First-principles data

r2SCAN gives Cu₂SiO₃ (space group Cmc2₁) a total magnetic moment per atom of 0.00 Bohr magnetons per atom.

r2SCAN predicts that Y₂Mg₂Nb₃B₁₂ (space group R3̄m) has a total magnetic moment per atom of 0.00 Bohr magnetons per atom.

r2SCAN+rVV10 gives ThCr2Si2-type BaPd₂As₂ a total magnetic moment per atom of 0.00 Bohr magnetons per atom.

r2SCAN gives Y₂RuGe (space group Fm3̄m) a total magnetic moment per atom of 0.00 Bohr magnetons per atom.

LDA predicts that DyCu₂Si₂ (space group I4/mmm) (remark: 4f moments left out) has a total magnetic moment per atom of 0.00 Bohr magnetons per atom.

r2SCAN+rVV10 gives LiCuIn₂Se₄ (space group I4̄) a total magnetic moment per atom of 0.00 Bohr magnetons per atom.

r2SCAN+rVV10 gives Ba2P7I (space group P21/m) a total magnetic moment per atom of 0.00 Bohr magnetons per atom.

r2SCAN+rVV10 gives Zr₃Tl₂P₂ (space group P3̄m1) a total magnetic moment per atom of 0.14 Bohr magnetons per atom.

PBE predicts that Pt2GaB (space group Amm2) has a total magnetic moment per atom of 0.00 Bohr magnetons per atom.

r2SCAN gives LaY₂Cu₃Si₃ (space group P6̄m2) a total magnetic moment per atom of 0.00 Bohr magnetons per atom.

r2SCAN predicts that Ti₂Nb₃Ge₃ (space group P3) (remark: the magnetic order is undecided) has a total magnetic moment per atom of 0.00 Bohr magnetons per atom.

PBE gives LaRh₂In (space group Fm3̄m) a total magnetic moment per atom of 0.00 Bohr magnetons per atom.

PBE gives Ni₃As (space group Pm3̄m) a total magnetic moment per atom of 0.00 Bohr magnetons per atom.

r2SCAN+rVV10 predicts that BiHgO₂Cl (space group C2/c) has a total magnetic moment per atom of 0.00 Bohr magnetons per atom.

r2SCAN+rVV10 predicts that BeZnPoTe (space group Pmn2₁) has a total magnetic moment per atom of 0.00 Bohr magnetons per atom.

r2SCAN predicts that Rb3PdF5 (space group P4/mbm) has a total magnetic moment per atom of 0.00 Bohr magnetons per atom.

HSE06+D3 predicts that PbFCl-type BiOBr has a total magnetic moment per atom of 0.00 Bohr magnetons per atom.

r2SCAN gives Cs₂CuHS₂ (space group P2₁/m) a total magnetic moment per atom of 0.00 Bohr magnetons per atom.

r2SCAN predicts that TiNiAl₅ (space group P4/mmm) has a total magnetic moment per atom of 0.00 Bohr magnetons per atom.

r2SCAN+rVV10 gives La₃C₄Cl (space group Immm) a total magnetic moment per atom of 0.00 Bohr magnetons per atom.

r2SCAN gives wolframite-type ScNbO4 (space group P2/c) a total magnetic moment per atom of 0.00 Bohr magnetons per atom.

r2SCAN+rVV10 predicts that MgH₂F₄ (space group R3̄) has a total magnetic moment per atom of 0.00 Bohr magnetons per atom.

r2SCAN predicts that RhZnGe (space group Pnma) has a total magnetic moment per atom of 0.00 Bohr magnetons per atom.

r2SCAN+D4 predicts that Mo₃O₂S₇ (space group Amm2) has a total magnetic moment per atom of 0.00 Bohr magnetons per atom.